With PET-OMAD-S (machine-learned potential), we obtain for ScAlN<sub>2</sub> (space group I4<sub>1</sub>/amd) ((001) biaxial strain, ε = +0.75%) a strain-induced change in total energy of 1.373 meV atom⁻¹ and an average in-plane stress (σ<sub>xx</sub> + σ<sub>yy</sub>)/2 (tensile > 0) of 2.932 GPa.
With r²SCAN, we obtain for BaSrSe₂O₆ (space group No. 148) (+1.5% uniaxial strain along [1-100], other dimensions held) a strain-induced change in total energy of 1.219 meV atom⁻¹ and a uniaxial normal stress (compression negative) of 1.426 GPa.
Calculations on AgAlSe2 (space group P-4m2) (+1.5% biaxial strain in the (001) plane) with PBEsol+D3(BJ) yield a strain-induced change in total energy of 1.794 meV atom⁻¹ and an average in-plane stress (σ<sub>xx</sub> + σ<sub>yy</sub>)/2 (tensile > 0) of 0.826 GPa.
With MACE-MPA-0 (machine-learned potential), we obtain for C40 vanadium disilicide (space group P6<sub>2</sub>22) ((11-20) biaxial strain, ε = +1%) a strain-induced change in total energy of 3.882 meV atom⁻¹ and an average in-plane stress (σ<sub>xx</sub> + σ<sub>yy</sub>)/2 (tensile > 0) of 4.802 GPa.
Calculations on half-Heusler NbRhSn (uniaxial strain ε = +1.5% along [111]) with OFR2 yield a strain-induced change in total energy of 2.365 meV atom⁻¹ and a uniaxial normal stress (compression negative) of 2.747 GPa.
Calculations on FrNa<sub>2</sub>AsS<sub>4</sub> (space group I-42m) ((100) biaxial strain, ε = +0.75%) with PET-MAD-S 1.6 (machine-learned potential) yield a strain-induced change in total energy of 0.325 meV atom⁻¹ and an average in-plane stress (σ<sub>xx</sub> + σ<sub>yy</sub>)/2 (tensile > 0) of 0.227 GPa.
Calculations on AgCuIn<sub>2</sub>Te<sub>4</sub> (space group I-42m) ((001) biaxial strain, ε = -1%) with LDA yield a strain-induced change in total energy of 1.005 meV atom⁻¹ and an average in-plane stress (σ<sub>xx</sub> + σ<sub>yy</sub>)/2 (tensile > 0) of -0.537 GPa.
With r²SCAN, we obtain for Ba<sub>2</sub>BeN<sub>2</sub> (space group I4/mmm) (uniaxial strain ε = +0.75% along [100]) a strain-induced change in total energy of 0.308 meV atom⁻¹ and a uniaxial normal stress (compression negative) of 0.643 GPa.
With PET-OMAD-S (machine-learned potential), we obtain for V<sub>5</sub>Ru (space group Cmmm) (+1.5% (100) biaxial strain, out-of-plane dimension fixed) a strain-induced change in total energy of 7.747 meV atom⁻¹ and an average in-plane stress (σ<sub>xx</sub> + σ<sub>yy</sub>)/2 (tensile > 0) of 6.243 GPa.
With GGA-PBEsol, we obtain for AgCuSc<sub>2</sub>Se<sub>4</sub> (space group I-42m) (uniaxial strain ε = +0.75% along [001]) a strain-induced change in total energy of 0.091 meV atom⁻¹ and a uniaxial normal stress (compression negative) of 0.158 GPa.
With r²SCAN, we obtain for RbPbTlBr6 (space group P312) (-0.75% biaxial strain in the (11-20) plane) a strain-induced change in total energy of 0.135 meV atom⁻¹ and an average in-plane stress (σ<sub>xx</sub> + σ<sub>yy</sub>)/2 (tensile > 0) of -0.071 GPa.
Calculations on Mg<sub>2</sub>CdO<sub>3</sub> (space group P-3m1) ((10-10) biaxial strain, ε = -1.6%) with GGA-PBEsol yield a strain-induced change in total energy of 5.728 meV atom⁻¹ and an average in-plane stress (σ<sub>xx</sub> + σ<sub>yy</sub>)/2 (tensile > 0) of -5.288 GPa.
With r²SCAN, we obtain for HfZrO4 (space group I-4m2) (+0.75% biaxial strain in the (001) plane) a strain-induced change in total energy of 1.341 meV atom⁻¹ and an average in-plane stress (σ<sub>xx</sub> + σ<sub>yy</sub>)/2 (tensile > 0) of 2.163 GPa.
Calculations on hexagonal perovskite Ba<sub>5</sub>Ta<sub>4</sub>O<sub>15</sub> (uniaxial strain ε = +0.8% along [1-100]) with GGA-PBEsol yield a strain-induced change in total energy of 0.561 meV atom⁻¹ and a uniaxial normal stress (compression negative) of 1.584 GPa.
Calculations on rhombohedral barium titanium oxide (+3% (10-10) biaxial strain, out-of-plane dimension fixed) with r²SCAN yield a strain-induced change in total energy of 17.27 meV atom⁻¹ and an average in-plane stress (σ<sub>xx</sub> + σ<sub>yy</sub>)/2 (tensile > 0) of 6.872 GPa.
Calculations on Ti<sub>3</sub>Pt<sub>4</sub> (space group I4/mmm) (uniaxial strain ε = -1.6% along [100]) with PET-MAD-S 1.6 (machine-learned potential) yield a strain-induced change in total energy of 0.431 meV atom⁻¹ and a uniaxial normal stress (compression negative) of -0.515 GPa.
With PET-MAD-S 1.6+D3(BJ) (machine-learned potential), we obtain for sphalerite-type cadmium(II) telluride (strained +2.25% in shear between [001] and [110]) a strain-induced change in total energy of 0.733 meV atom⁻¹ and a τ of 0.344 GPa.
Calculations on SrRu2O6 (space group P-31m) (+1.6% biaxial strain in the (10-10) plane) with GAM yield a strain-induced change in total energy of 2.247 meV atom⁻¹ and an average in-plane stress (σ<sub>xx</sub> + σ<sub>yy</sub>)/2 (tensile > 0) of 1.881 GPa.
With PET-OMAD-S (machine-learned potential), we obtain for Cs<sub>2</sub>HfCl<sub>4</sub>Br<sub>2</sub> (space group C2/m) (+3% (100) biaxial strain, out-of-plane dimension fixed) a strain-induced change in total energy of 3.947 meV atom⁻¹ and an average in-plane stress (σ<sub>xx</sub> + σ<sub>yy</sub>)/2 (tensile > 0) of 0.575 GPa.
Calculations on BeCd<sub>3</sub>S<sub>2</sub>Se<sub>2</sub> (space group R3m) ((10-10) biaxial strain, ε = +0.5%) with PET-MAD-S 1.6 (machine-learned potential) yield a strain-induced change in total energy of 0.375 meV atom⁻¹ and an average in-plane stress (σ<sub>xx</sub> + σ<sub>yy</sub>)/2 (tensile > 0) of 0.475 GPa.
With PET-OMat-S (machine-learned potential), we obtain for ZrNiGe half-Heusler ((001) biaxial strain, ε = +1.5%) a strain-induced change in total energy of 6.211 meV atom⁻¹ and an average in-plane stress (σ<sub>xx</sub> + σ<sub>yy</sub>)/2 (tensile > 0) of 3.901 GPa.
Calculations on ilmenite-type magnesium metasilicate (uniaxial strain ε = +3% along [0001]) with r²SCAN yield a strain-induced change in total energy of 8.165 meV atom⁻¹ and a uniaxial normal stress (compression negative) of 10.27 GPa.
Calculations on AgCu<sub>2</sub>SbTe<sub>4</sub> (space group I-42m) ((110) biaxial strain, ε = -0.75%) with MACE-MPA-0 (machine-learned potential) yield a strain-induced change in total energy of 0.660 meV atom⁻¹ and an average in-plane stress (σ<sub>xx</sub> + σ<sub>yy</sub>)/2 (tensile > 0) of -0.463 GPa.
With r²SCAN, we obtain for magnesium selenide (MgSe) (space group P4<sub>2</sub>/mnm) ((100) biaxial strain, ε = +0.8%) a strain-induced change in total energy of 0.308 meV atom⁻¹ and an average in-plane stress (σ<sub>xx</sub> + σ<sub>yy</sub>)/2 (tensile > 0) of 0.256 GPa.